amorphous Si3N4 with 4.3 NH2 and 4.3 NH per 100 Å² of surface, reaction N-H* + Ru(tmm)(CO)3 → N-Ru(CO)3(tmm·H)* (Ru(tmm)(CO)3 = tricarbonyl(trimethylenemethane)ruthenium) at a full inhibitor layer of butanoic acid (bound by nPrCOOH + NH2* → C4H7O2* + NH3; 4.3 per nm²), 1.16 nm² supercell, gas pressure 10 Pa / transition-state theory on rev-vdW-DF2//r²SCAN+rVV10 (remark: not checked against measurements; from a constrained structure, not a true saddle; its edge-sharing tetrahedra may be unusually reactive; one patch of a glass that a learned potential made; the slab has a lower form; the true top may be higher; with estimated vibrations) / log10 of the rate constant of the reaction from the adsorbed state in s⁻¹ (250 °C): -12.3
gaseous VPhCl3 / PBE0-D3(BJ) / dipole moment: 3.31 D / HOMO energy: -7.56 eV / calculated HOMO-LUMO gap: 3.49 eV / zero-point energy: 248.0 kJ/mol / standard entropy at 298 K: 461 J/(mol K) / harmonic wavenumber of the strongest infrared band: 512 cm-1
diamond cubic Si (Fd-3m), C on Si's site next to a vacancy of Si, net spin 1 μB at charge +1 and 0 μB at charge 0 / HSE06 + one-dimensional multiphonon theory (remark: the spin is unsure; may be a broken-symmetry spin state; the carrier changes its orbital on the way; such values missed their lab check badly, and real capture can be far faster) / direct multiphonon capture cross-section at 300 K (hole capture at charge 0): 3e-14 cm² / direct multiphonon capture cross-section at 150 K (hole capture at charge 0): 2.9e-14 cm² / direct multiphonon capture cross-section at 450 K (hole capture at charge 0): 2.8e-14 cm² / direct multiphonon capture coefficient at 300 K (hole capture at charge 0): 4.6e-07 cm³/s / activation energy of the capture cross-section near 300 K (hole capture at charge 0): 0.00 eV
HexSH adsorbed on W(110), with half a layer of O in threefold hollows (2×1), coverage 0.88 per nm², reacted: split into C6H13S (on W) and H (on W), 1 S-H bond opened / r²SCAN+rVV10 (remark: not checked against measurements; other products may be lower) / reactive adsorption energy from the gas (negative if exothermic): -2.98 eV
reaction Mo(PhEt)2* → Mo(cyclo[C(CHCH3)CHCHCHCHCH])(PhEt)* + H* on Mo(110) precovered with 9.1 H per nm², 1.75 nm² cell, PhEt: ethylbenzene / harmonic transition-state theory on optB88-vdW//rev-vdW-DF2 (remark: the same calculation in rev-vdW-DF2 missed its lab check on clean surfaces' barriers; any barrier to entering the layer is left out; may be too fast, as any rise to the separated fragments isn't counted) / log10 of the reaction probability per collision from the gas (300 °C, if the layer doesn't block it): 0.0
the gas-phase dissociative electron attachment e⁻ + Pd(O2CH) → Pd⁻ + O2CH / r²SCAN-D4//ωB97X-D3(BJ) (remark: not checked against measurements) / thermochemical threshold energy at 0 K: 2.35 eV
reaction H2O* + O* → 2 OH* on Ru(0001) precovered with 9.8 CO per nm², simulation cell of 1.02 nm² in the surface plane / RPBE//rev-vdW-DF2 (remark: not checked against measurements) / reaction energy (each species adsorbed separately): 0.25 eV
splitting of RhCl(CO)2* into RhCl(CO)* and CO* on the (111) face of rhodium with preadsorbed hydrogen at 6.0 × 10¹⁴ cm⁻², simulation cell of 1.01 nm² in the surface plane / rev-vdW-DF2 (remark: this method missed its lab check on clean surfaces' barriers; the saddle has no imaginary mode on a rigid slab; the saddle is mainly another motion than the bond's breaking) / activation barrier from the adsorbed reactant: 0.13 eV / energy of the transition state relative to the gas-phase reactant: -3.24 eV / energy of the transition state less that on the clean surface, both relative to the gas: 0.05 eV